Task: estimate the PBE result for an YRbS₂(112̄0) slab (R3̄m) (4.1 Å thick).
Answer: E_vac − E_CBM 2.21 eV

Task: estimate the PBEsol result for the (0001) surface of α-quartz SiO2 (P3221) (7.3 Å film).
Answer: E_vac − E_CBM 4.87 eV
Experiment gives SiO2 (phase not stated) an electron affinity of 0.9 eV.

Task: estimate the LDA result for a CrLi₂O₃(010) slab (Cc) (4.2 Å thick).
Answer: E_vac − E_CBM 3.29 eV

Q: What does PBE give for a SnGe(110) slab (F4̄3m) (film thickness: 6.6 Å, termination: H)?
A: The E_vac − E_CBM is 3.81 eV.

Task: estimate the r2SCAN result for a (110)-cut slab of AlAs (thickness ≈ 8 Å, N substituted for the outermost As).
Answer: E_vac − E_CBM 4.77 eV

Task: estimate the r2SCAN result for an isolated sheet of Bi₂Te₂Se (R3̄m) (2-layer slab).
Answer: E_vac − E_CBM 4.50 eV

Q: What does r2SCAN give for an Al₂Ga₂InSb₅(112̄0) slab (R3m) (4.5 Å thick)?
A: The E_vac − E_CBM is 3.78 eV.

Q: What does PBE give for an Au₂LiKS₂(010) slab (Amm2) (14.7 Å thick) (remark: doubtful: the cells may differ in a second way, such as a distortion that only some of them made, so their differences needn't come from the stated change)?
A: The E_vac − E_CBM is 3.01 eV.